Formula; Space group; System; Functional; Calculated band gap [eV]
orthorhombic K2AgSb (potassium silver antimonide); Cmcm; -; HSE12; 1.88
orthorhombic BaAs2InS4; I222; on the lattice of BaAu2InS4; HSE06; 0.00